DFT results

Compound & Symmetry & Case & Theory & Remark & Result & lab value \\
\hline
CrCoB & Fmmm & (1 1 0) surface plane, 7.1-Å-thick slab & GGA-PBEsol & doubtful & magnetic moment per atom 0.09 μB/atom & - \\
LaTa2Ir2 & I4/mmm & - & r²SCAN & - & DOS near EF (about ±0.4 eV) 0.581 states/eV per atom & - \\
Mg3CdS2Se2 & Cmm2 & neutral Se vacancy defect (Vac_Se), periodic cell with 32 atoms & HSE & - & average outward displacement of the defect's nearest neighbors -0.271 Å; greatest distance moved by any host atom 0.844 Å & - \\
YCu4Al2 & I4/mmm & (1 0 1) surface plane, 11.9-Å-thick slab & r2SCAN+SOC & - & vacuum work function 4.72 eV & - \\
Mg3Zr & P4/mmm & neutral antisite Mg on the Zr sublattice (Mg_Zr), in the zirconium-rich limit, using a cell of 32 atoms & r2SCAN-L & doubtful: it includes the strain energy of another functional's geometry & E_f 0.24 eV & - \\
Li3TbBi2 & P-3m1 & (10-10) surface plane, 8.0-Å-thick slab & HSE & doubtful: it includes the strain energy of another functional's geometry & surface formation energy 0.86 J/m^2 & - \\
Sr2Ba3CdPb2Te8 & C2/m & - & r²SCAN & - & average distance from Ba to its 6 nearest neighbors 3.446 Å; average distance from Cd to its 6 nearest neighbors 3.290 Å & - \\
L10 AuCu & P4/mmm & In substituting for Au, 1 in 16 & rMS-RPBEl & - & DOS near EF (about ±0.4 eV) 0.300 states/eV per atom & - \\
TiMo2Al8 & Cm & neutral Al vacancy (site 3 of 8), 33-atom cell, from the pure elements & PET-OMAD-S (machine-learned potential) & - & E_f 1.81 eV & - \\
CaCoSb2 & P4/nmm & Au incorporated on the Co sublattice (Au_Co), 1 of 8 replaced & r²SCAN & - & spin polarisation of the electronic states near the Fermi level -5.72 %; maximum spin magnetic moment on a single atom 1.459 μ_B & - \\
Ta2WMn & Fm-3m & - & r²SCAN & - & a-axis length 6.293 Å & - \\
half-Heusler NiMnSb & F-43m & (110) surface, 8.2 Å film & GGA-PBEsol & - & vacuum work function 4.42 eV & - \\
Sn3Si4C3 & P1 & P incorporated on the C sublattice (P_C) (site 3 of 3), 1 of 9 replaced & GGA-PBEsol & - & DOS near EF (about ±0.4 eV) 0.222 states/eV per atom & - \\
WPt12 & Im-3 & - & r²SCAN & - & a-axis length 7.437 Å & - \\
CoCu2 & P2/m & - & optB88-vdW & - & computed bandgap energy 0.00 eV & - \\
ZrNH & F-43m & (1 1 0) surface plane, 8.8-Å-thick slab & GGA-PBEsol & - & surface formation energy 1.47 J/m^2 & - \\
Ta8Nb3 & C2/m & (1 0 0) surface plane, 7.7-Å-thick slab & HISS & - & DOS near EF (about ±0.2 eV) 0.880 states/eV per atom & - \\
Zr2PtSi2 & Immm & (1 0 0) surface plane, 7.6-Å-thick slab & HSE12 & - & DOS near EF (about ±0.2 eV) 0.423 states/eV per atom & - \\
zinc telluride (ZnTe) & - & Ir incorporated on the Zn sublattice (Ir_Zn), 1 of 16 replaced & DD-r2SCANH & - & computed largest spacing between adjacent energy levels near the Fermi level 1.314 eV; computed energy gap between occupied and unoccupied states 1.314 eV; total magnetic moment per cell 3 μ_B; maximum spin magnetic moment on a single atom 1.569 μ_B & undoped ZnTe (F-43m): band gap = 2.26 eV (298 K) \\
cerium disilicide (CeSi2) & I41/amd & (1 1 0) surface plane, 7.1-Å-thick slab & HSE & doubtful: it includes the strain energy of another functional's geometry & surface formation energy 0.96 J/m^2 & - \\
4H-germanium & - & (10-11) surface plane, H-terminated 4.2 Å slab & HSE & - & ionization potential (IP) 5.43 eV & - \\
TaV5Cr2 & I4/mmm & - & AM05 & - & DOS near EF (about ±0.4 eV) 1.297 states/eV per atom & - \\
AuSnSb & R3 & - & r²SCAN & - & a-axis length 6.860 Å; unit-cell edge length c 16.87 Å & - \\
ordered CdSe0.75Te0.25 & P-4m2 & Bi incorporated on the Se sublattice (Bi_Se) (site 2 of 2), 1 of 12 replaced & HSE & doubtful & computed largest spacing between adjacent energy levels near the Fermi level 0.403 eV; total magnetic moment per cell 1 μ_B; maximum spin magnetic moment on a single atom 0.321 μ_B & - \\